Calculated properties

sp²-bonded amorphous BN, one N2 molecule, at one cell's bottleneck, in a ring of 8 B and 8 N atoms, centred 2.1 Å from the nearest atom of the undisturbed glass, closest contact N to B 1.97 Å by transition-state theory on r2SCAN+rVV10 (remark: not checked against measurements; the glass is a bond-switching model; for the intact gas, which may also react with the glass; uncertain by an order of magnitude or more; a real film may be far more permeable) -> decimal logarithm of the permeability P (mol m⁻¹ s⁻¹ Pa⁻¹) of that simulation cell in the dilute-gas limit at 25 °C -43.5, decimal logarithm of the permeability P (mol m⁻¹ s⁻¹ Pa⁻¹) of that simulation cell in the dilute-gas limit at 200 °C -33.1, decimal logarithm of the permeability P (mol m⁻¹ s⁻¹ Pa⁻¹) of that simulation cell in the dilute-gas limit at 400 °C -27.8
clean, unfunctionalized surface of amorphous Al$_{2}$O$_{3}$, reaction [C4H12NSi]* + MoCl5 → Cl* + [C4H12NSi]MoCl4* at a full inhibitor layer of (dimethylamino)trimethylsilane (bound by SiMe3(NMe2) → SiC4H12N* + CH3*; 0.9 per nm²), 1.11 nm² slab cell, gas phase at 10 Pa by transition-state theory on r2SCAN+rVV10 (remark: not checked against measurements; from a constrained structure, not a true saddle; in the adsorbed product the ligand only bridges to the surface; one patch of a glass that a learned potential made; the product can fall back, so it assumes a further step that takes 1 s; the true top may be higher; with estimated vibrations) -> log10 of the net rate per site in s⁻¹ at 250 °C, ignoring competing reactions -12.1, log10 of the net rate per site in s⁻¹ at 400 °C, ignoring competing reactions -12.5, log10 of the net rate per site in s⁻¹ at 550 °C, ignoring competing reactions -12.8
indium gallium oxide (amorphous, 1 In per 2 Ga), O atom (bonded to 3 Ga; to 1 In and 2 Ga without the defect; 2.05 Å from the defect) at interstitial H (charge -1; as a hydroxyl; nearest metals In at 2.6 Å, In at 2.7 Å, Ga at 2.9 Å, Ga at 3.0 Å and Ga at 3.2 Å) by LAK on r2SCAN geometries (remark: such values missed their lab check; a learned potential made the glass; metals trap two of the electrons, and in HSE06 such forms are almost never as stable as charge +1; includes a lasting rearrangement of the glass) -> oxygen-17 quadrupolar coupling C_Q 4.32 MHz
the reaction MoO2(acac)2* + H* → MoO2(acac)* + Hacac* on Mo(110), Hacac: acetylacetone (enol), acac: acetylacetonate by harmonic transition-state theory on optB88-vdW//rev-vdW-DF2 (remark: the same calculation in rev-vdW-DF2 missed its lab check on barriers; the saddle is only one stage's, and another may be higher; DFT didn't follow the whole path) -> common logarithm of the rate constant of the forward reaction in s⁻¹ per site, at 200 °C and unit coverages -5.7, common logarithm of the rate constant of the forward reaction in s⁻¹ per site, at 300 °C and unit coverages -2.4, common logarithm of the rate constant of the forward reaction in s⁻¹ per site, at 400 °C and unit coverages -0.1, lg(k$_{rev}$/s⁻¹) at 300 °C, site-normalised, unit coverages 0.3
RhAl in Pm-3m, randomly placed F atoms on Rh sites, 2.8 per 100 lattice sites, or 6% of the Rh sites by r2SCAN on PBEsol geometries (remark: many defects may have changed form on relaxing) -> g(E$_{F}$), electronic density of states per atom at the Fermi level 0.18 states/(eV atom)
a single Ir adatom on α-cristobalite SiO2(101) with 4.9 F per nm², unreacted with the surface by PBEsol (remark: the same calculation in r2SCAN+rVV10 missed its lab check; an atom lies within the surface; rests on an intact structure that is metastable against reacting with the surface) -> energy released on adsorbing a free atom from vacuum (positive if exothermic) 1.50 eV
zircon (O$_{4}$SiZr), $\mathrm{F_{O}}$ defect, net charge +1 e by r²SCAN -> Bader charge of one O atom 4.4 Å from the defect center -1.48 e
CH$_{3}$NC(CH$_{3}$)NCH$_{2}$(a) → CH$_{3}$NC(CH$_{3}$)NCH(a) + H(a) on the Al-terminated (100) face of RuAl by harmonic transition-state theory on optB88-vdW//rev-vdW-DF2 (remark: the same calculation in rev-vdW-DF2 missed its lab check on barriers) -> log10 of the rate constant of the forward reaction in s⁻¹ at 200 °C -0.6, log10 of the rate constant of the forward reaction in s⁻¹ at 300 °C 1.9, log10 of the rate constant of the forward reaction in s⁻¹ at 400 °C 3.6, lg(k$_{rev}$/s⁻¹) at 300 °C, site-normalised, unit coverages 8.7, log10 of the reactive sticking coefficient at 300 °C 0.0
MoP in P-6m2, free-standing 0.56 nm thick (10-10) film, 4 atomic layers, unlike faces with the top one P-terminated, 300 K, current along [0001] by PBEsol on rescaled r2SCAN geometries (remark: not checked against measurements) -> conductance per unit width in the ballistic limit (Fermi energy shifted by -0.2 eV) 7.07 G₀/nm, conductance per unit width in the ballistic limit (Fermi energy shifted by -0.1 eV) 6.14 G₀/nm, conductance per unit width in the ballistic limit (Fermi energy shifted by +0.1 eV) 4.67 G₀/nm, conductance per unit width in the ballistic limit (Fermi energy shifted by +0.2 eV) 5.02 G₀/nm
gas-phase dissociative ionization e⁻ + tBuSH → StBu + H⁺ + 2 e⁻, parent molecule: tert-butanethiol by ωB97M-V//ωB97X-D3(BJ) (remark: not checked against measurements) -> thermochemical threshold E$_{th}$(0 K) 17.19 eV
saddle point for H migration into the Cu(100) surface, between the most favorable site in the first 2.15 Å below the surface and the most favorable one 2.15–4.3 Å down, 1.7 H atoms/nm² by rev-vdW-DF2 -> largest host-lattice atomic displacement u$_{max}$ 0.17 angstrom, strain energy in the host matrix 0.22 eV
[Pd(SO$_{4}$)(H$_{2}$O)$_{3}$](aq), square planar, singlet, ligand bound by 1 sulfuryl O; ligand, in any protonation state: sulfate by B3LYP-D4/C-PCM with no outer waters -> bond length from Pd to the ligand's sulfuryl O 1.993 Å, shortest Pd–OH2 bond length 2.039 angstrom, longest Pd–OH2 bond length 2.073 angstrom
HfN in Fm$\bar{3}$m, Ru in solid solution, chemical potentials bounded by the elemental phases or spontaneous vacancy formation, competing compounds not considered by r²SCAN (remark: not checked against measurements; this route is in doubt) -> Q$_{int}$ (equilibrium, Hf-rich, from the most stable site) 5.85 eV, Q$_{int}$ (equilibrium, N-rich, from the most stable site) 6.74 eV
bare W(110) surface, tetrakis(dimethylamido)hafnium adsorbed on a full inhibitor layer of butanal (bound by butanal → C4H7O* + ½ H2; 4.0 per nm²), less one molecule per cell,, 1.48 nm² periodic slab model by transition-state theory on r2SCAN+rVV10 (remark: not checked against measurements; with estimated vibrations) -> Arrhenius parameter E$_{a}$ of molecular desorption at 250 °C 1.07 eV, log10 of the pre-exponential for desorption of the adsorbed molecule without reaction, in s⁻¹, at 250 °C 19.1, lg(k$_{des}$/s⁻¹), molecular desorption, T = 150 °C 6.4, lg(k$_{des}$/s⁻¹), molecular desorption, T = 250 °C 8.8, lg(k$_{des}$/s⁻¹), molecular desorption, T = 350 °C 10.5
a free-standing (100) film of 7 cation layers cut from polar orthorhombic (Pca21) Hf0.5Zr0.5O2, polar axis c, Hf and Zr in alternate planes, bare by r2SCAN on r2SCAN+rVV10 geometries (remark: not checked against measurements) -> γ$_{surf}$ (mean of both faces) 1.60 J m-2, ΔE vs. bulk monoclinic (P21/c) 419.4 meV per cation, bulk energy difference ΔE, parent phase minus monoclinic (P21/c) phase 54.6 meV per cation, vacuum level offset ΔE$_{vac}$ (positive polar face minus negative polar face) -0.24 eV
gas-phase reaction Fe(PF3)4 → Fe(PF3)3 + PF3 by ωB97M-V//PBE0-D3(BJ) (remark: this method missed its lab check) -> DH_298 (bond dissociation enthalpy) 132.0 kJ/mol, reaction free energy at 298 K and 1 bar 79 kJ/mol, reaction free energy at 500 K and 1 bar 41 kJ/mol, reaction free energy at 700 K and 1 bar 3 kJ/mol